Q: What does DFT-PBEsol give for La<sub>2</sub>CH<sub>2</sub> (space group I-4m2, no. 119)?
A: The lowest optical phonon at the zone centre (negative if imaginary) is -190.5 cm⁻¹.

Q: What does SevenNet-l3i5 (machine-learned potential) give for Ge7C (space group P-43m)?
A: The lowest optical phonon at the zone centre (negative if imaginary) is 68.53 cm⁻¹.

Task: estimate the PET-OMAD-S (machine-learned potential) result for Al<sub>2</sub>TaBiO<sub>8</sub> (space group P2, no. 3).
Answer: lowest optical phonon at the zone centre (negative if imaginary) 118.0 cm⁻¹

Q: What does PET-MAD-S 1.6 (machine-learned potential) give for HfS<sub>2</sub> (space group P2<sub>1</sub>/c, no. 14)?
A: The lowest optical phonon at the zone centre (negative if imaginary) is 62.98 cm⁻¹.

Task: estimate the PET-MAD-S 1.6 (machine-learned potential) result for ordered Mg<sub>0.5</sub>Zn<sub>0.5</sub>Se (space group R3m, no. 160) (biaxial ε<sub>∥</sub> = -0.75%, (0001) plane).
Answer: lowest optical phonon at the zone centre (negative if imaginary) 54.92 cm⁻¹

Task: estimate the PET-OMAD-S (machine-learned potential) result for Mg<sub>3</sub>Ag<sub>2</sub>P<sub>2</sub>S (space group P4/mmm, no. 123).
Answer: lowest optical phonon at the zone centre (negative if imaginary) 40.79 cm⁻¹

Task: estimate the PET-OMAD-S (machine-learned potential) result for Cs<sub>2</sub>CuAlCl<sub>6</sub> (space group P4/mmm, no. 123).
Answer: lowest optical phonon at the zone centre (negative if imaginary) -102.4 cm⁻¹

Q: What does DFT-r2SCAN give for InGa<sub>2</sub>Al<sub>3</sub>N<sub>6</sub> (space group P3m1, no. 156)?
A: The lowest optical phonon at the zone centre (negative if imaginary) is 69.99 cm⁻¹, the mean electronic relative permittivity is 5.068 and the long-wavelength refractive index (mean over directions) is 2.251.

Q: What does DFT-PBE give for TaVCSn (space group Pmm2, no. 25)?
A: The lowest optical phonon at the zone centre (negative if imaginary) is -29.18 cm⁻¹.

Q: What does DFT-PBEsol give for ScInO3 (space group R3c)?
A: The lowest optical phonon at the zone centre (negative if imaginary) is 140.1 cm⁻¹, the mean electronic relative permittivity is 4.800, the long-wavelength refractive index (mean over directions) is 2.191 and the birefringence (extraordinary less ordinary index) is -0.069.

Task: estimate the DFT-PBE result for a sheet of TiS<sub>2</sub>.
Answer: lowest optical phonon at the zone centre (negative if imaginary) 38.41 cm⁻¹

Q: What does DFT-PBEsol give for Na<sub>3</sub>AgO (space group Pm-3m, no. 221)?
A: The lowest optical phonon at the zone centre (negative if imaginary) is 86.51 cm⁻¹ and the birefringence (extraordinary less ordinary index) is 0.000.

Q: What does PET-OMAD-S (machine-learned potential) give for TaW (space group Cmmm, no. 65) (uniaxial strain ε = +1.5% along [100])?
A: The lowest optical phonon at the zone centre (negative if imaginary) is 125.9 cm⁻¹.

Task: estimate the DFT-r2SCAN result for a sheet of ZrCl.
Answer: lowest optical phonon at the zone centre (negative if imaginary) 89.43 cm⁻¹

Q: What does DFT-PBEsol give for InScN2 (space group P3m1) (at 3 GPa)?
A: The lowest optical phonon at the zone centre (negative if imaginary) is 122.2 cm⁻¹ and the mean electronic relative permittivity is 6.882.

Task: estimate the SevenNet-l3i5 (machine-learned potential) result for Cd<sub>5</sub>SSe<sub>2</sub>Te<sub>2</sub> (space group R3m, no. 160).
Answer: lowest optical phonon at the zone centre (negative if imaginary) 20.55 cm⁻¹

Task: estimate the DFT-PBEsol result for SbMoN (space group P4/nmm).
Answer: lowest optical phonon at the zone centre (negative if imaginary) -137.1 cm⁻¹

Task: estimate the DFT-PBEsol result for ordered Hf<sub>0.5</sub>Zr<sub>0.5</sub>O<sub>2</sub> (space group P-4m2, no. 115) (uniaxial strain ε = +1% along [110]).
Answer: lowest optical phonon at the zone centre (negative if imaginary) 86.30 cm⁻¹ and mean electronic relative permittivity 5.370

Task: estimate the CHGNet 0.3.0 (machine-learned potential) result for HfZr<sub>2</sub>NbO<sub>8</sub> (space group Pmm2, no. 25).
Answer: lowest optical phonon at the zone centre (negative if imaginary) -76.56 cm⁻¹

Task: estimate the DFT-PBEsol result for Ga<sub>5</sub>P<sub>2</sub>As<sub>2</sub>Sb (space group I-4m2, no. 119).
Answer: lowest optical phonon at the zone centre (negative if imaginary) 50.91 cm⁻¹

Q: What does DFT-r2SCAN give for KLaO<sub>2</sub> (space group R-3m, no. 166) (constrained to the KGdO<sub>2</sub> lattice)?
A: The lowest optical phonon at the zone centre (negative if imaginary) is 114.7 cm⁻¹.

Task: estimate the SevenNet-0 (machine-learned potential) result for Sn3HfO8 (space group Cmmm) (on the lattice of Sn3GeO8).
Answer: lowest optical phonon at the zone centre (negative if imaginary) 48.61 cm⁻¹

Task: estimate the DFT-PBE result for ScTiTaO<sub>6</sub> (space group P4<sub>2</sub>nm, no. 102).
Answer: lowest optical phonon at the zone centre (negative if imaginary) -33.11 cm⁻¹, mean electronic relative permittivity 6.128, long-wavelength refractive index (mean over directions) 2.475 and birefringence (extraordinary less ordinary index) 0.149

Q: What does GFN1-xTB (tight binding) give for SnGe7Si4 (space group Cm)?
A: The lowest optical phonon at the zone centre (negative if imaginary) is 38.92 cm⁻¹.

Q: What does DFT-PBEsol give for SnSi<sub>5</sub>Ge<sub>6</sub> (space group C2, no. 5) (biaxial ε<sub>∥</sub> = -2%, (010) plane)?
A: The lowest optical phonon at the zone centre (negative if imaginary) is 66.94 cm⁻¹.

Q: What does r²SCAN+D3(BJ) give for C (space group Fd-3m, no. 227) (uniaxial strain ε = -1% along [110])?
A: The lowest optical phonon at the zone centre (negative if imaginary) is 1330 cm⁻¹, the mean electronic relative permittivity is 5.756 and the long-wavelength refractive index (mean over directions) is 2.399.
As measured, unstrained C (diamond, Fd-3m) has an electronic permittivity of 5.7 (from n squared) and a refractive index of 2.419 (298 K).

Task: estimate the DFT-PBE result for Zr2TiSiO8 (space group I-4m2).
Answer: lowest optical phonon at the zone centre (negative if imaginary) 119.6 cm⁻¹ and mean electronic relative permittivity 4.696

Task: estimate the SevenNet-l3i5 (machine-learned potential) result for ordered Sn<sub>0.5</sub>Ge<sub>0.4</sub>Si<sub>0.1</sub> (space group R3m, no. 160).
Answer: lowest optical phonon at the zone centre (negative if imaginary) 25.55 cm⁻¹

Q: What does DFT-PBEsol give for InAlC (space group F-43m, no. 216)?
A: The lowest optical phonon at the zone centre (negative if imaginary) is -86.59 cm⁻¹.

Q: What does PBE+D3(BJ) give for Ga<sub>4</sub>TeSe<sub>2</sub>S (space group P3m1, no. 156)?
A: The lowest optical phonon at the zone centre (negative if imaginary) is 20.77 cm⁻¹.

Task: estimate the DFT-PBEsol result for TaNbO<sub>5</sub> (space group Pmc2<sub>1</sub>, no. 26) (biaxial ε<sub>∥</sub> = +2.4%, (010) plane).
Answer: lowest optical phonon at the zone centre (negative if imaginary) 30.16 cm⁻¹, mean electronic relative permittivity 4.151 and long-wavelength refractive index (mean over directions) 2.037

Q: What does MACE-MPA-0 (machine-learned potential) give for WC (space group Fm-3m, no. 225) (biaxial ε<sub>∥</sub> = -1.5%, (110) plane)?
A: The lowest optical phonon at the zone centre (negative if imaginary) is -173.8 cm⁻¹.